The (110) facet of ZrAuIn [F-43m] (20.4-Å-thick slab) was studied in BLYP, where its work function equals 3.75 eV.

Within GAM, a neutral Pd-on-Au antisite (Pd_Au) in Mg4Pd3Au [R-3m] (supercell size: 32 atoms) is found to have a density of states within about 0.4 eV of the Fermi level of 0.369 states/eV per atom.

Within PBEsol, the (100) facet of TiPt5 [Cmmm] (5.8-Å-thick slab) is found to have a density of states within about 0.2 eV of the Fermi level of 0.747 states/eV per atom.

AgCrO3F [C2/m] was studied in HSE06+D3, where its computed band gap equals 3.22 eV.

The (110) facet of La2PdGa [P4/mmm] (7.7-Å-thick slab) was studied in HSE06 (remark: doubtful), where its density of states within about 0.2 eV of the Fermi level equals 0.696 states/eV per atom.

Within HISS, the (100) facet of MnFe3Co [Imm2] (4.8-Å-thick slab) (remark: doubtful: the cells may differ in a second way, such as a distortion that only some of them made, so their differences needn't come from the stated change) is found to have a density of states within about 0.2 eV of the Fermi level of 0.181 states/eV per atom, a spin polarisation near the Fermi level of 57.78 % and a largest spin moment on one atom of 4.192 μB.

ZrRuRhGa [F-43m] was studied in r2SCAN, where its density of states within about 0.2 eV of the Fermi level equals 0.087 states/eV per atom.

Within rVV10, a sheet of WMo4S10 [Cm] (2 layers) is found to have a hole mass (harmonic mean over directions) of 0.990 m_e.

PbSi4 [Imm2] was studied in r2SCAN, where its energy of formation equals 0.22 eV/atom.

V2Te [P4/nmm] was studied in r²SCAN+D3(BJ), where its density of states within about 0.4 eV of the Fermi level equals 0.765 states/eV per atom.

Within HSE06, the (110) facet of NaReF6 [Fm-3m] (8.9-Å-thick slab) is found to have a largest spin moment on one atom of 1.138 μB.

A neutral O monovacancy (v_O) (site 3 of 4) in Cs2V5O13 [I4mm] (supercell size: 40 atoms) was studied in r2SCAN, where its net spin moment of the cell equals 4 μB.

Within N12, the (10-10) facet of Ni2CuIn2 [P-3m1] (3.6-Å-thick slab) is found to have a work function of 3.72 eV.

InGa3AsBi3 [Pmm2] was studied in BLYP, where its density of states within about 0.4 eV of the Fermi level equals 0.137 states/eV per atom.

Within PET-OMAD-S (machine-learned potential), Mg substituting for Sc in Sc2Ni3Zn [P63/mmc] (1 in 12) is found to have a substitution energy of 0.52 eV.

Within PBEsol, substitutional Lu on the Sr site (Lu_Sr) in Sr-åkermanite (strontium magnesium disilicate) (1-in-8 replacement) (remark: doubtful) is found to have a substitution energy of 1.91 eV.

TiV2Nb2Cr2 [C2/m] was studied in HSE06, where its density of states within about 0.4 eV of the Fermi level equals 0.752 states/eV per atom and its energy of mixing from Ti3Nb2Cr2 and V3Nb2Cr2 in the C2/m structure equals -19.05 meV/atom.

A neutral B monovacancy (V_B) (site 1 of 2) in Cd3B2O6 [P-1] (supercell size: 44 atoms) was studied in HSE06, where its mean outward shift of the defect site's first shell of neighbours equals -0.108 Å and its largest shift of a host atom equals 0.848 Å.

A neutral Ir vacancy (site 3 of 3) in La2Ir4GaAs3 [P-4m2] (30-atom cell) was studied in vdW-DF2, where its density of states within about 0.4 eV of the Fermi level equals 0.586 states/eV per atom.

MgTi4S8 [R-3m] was studied in r2SCAN, where its density of states within about 0.4 eV of the Fermi level equals 0.471 states/eV per atom.

Within r2SCAN, a neutral Ag monovacancy (V_Ag) in Pd4Ag [R-3m] (in the palladium-rich limit, using a cell of 35 atoms) is found to have a defect formation energy of 1.06 eV.

Within r2SCAN, the (110) surface of Cs2RbGaF6 [Fm-3m] (12.9 Å film) is found to have an ionization energy of 7.28 eV.

Al3B2As5 [R3m] was studied in r2SCAN, where its lattice constant a equals 3.766 Å and its lattice constant c equals 47.05 Å.

Within LDA, the (110) facet of Ta2Se3 [P2_1/m] (8.9-Å-thick slab) (remark: doubtful: the gap is so narrow that the bands may be crossed or inverted) is found to have a computed smallest direct gap of 0.161 eV.

Within MEAM (force field), PtCu4 [I4/m] (remark: without LO-TO splitting) is found to have a top optical phonon of 199 cm-1.

TiNi5 [Cmmm] was studied in EAM (force field), where its volume equals 11.7 Å³/atom.

CoPt3Ni2 [Cmmm] was studied in WC, where its density of states within about 0.4 eV of the Fermi level equals 1.315 states/eV per atom, its spin polarisation near the Fermi level equals -39.78 % and its largest spin moment on one atom equals 1.883 μB.

The (100) surface of KHg2AlS4 [I222] (12.8 Å film) was studied in HSE06, where its surface energy equals 0.39 J/m2.

Within HSE06, the (001) facet of Sr2P [Fd-3m] (9.3-Å-thick slab) is found to have a density of states within about 0.2 eV of the Fermi level of 0.516 states/eV per atom.

The (11-20) surface of AgCu3 [R-3m] (5.3 Å film) was studied in EAM (force field), where its surface energy equals 1.19 J/m2.

Nb8W [I4/mmm] was studied in PET-OMAD-S (machine-learned potential), where its lowest optical phonon at the zone centre (negative if imaginary) equals 100.3 cm⁻¹.

Substitutional Bi on the Mg site (Bi_Mg) in AlB2-type magnesium diboride (dopant: Bi, 6.25%) was studied in r²SCAN+SOC, where its density of states within about 0.4 eV of the Fermi level equals 0.202 states/eV per atom.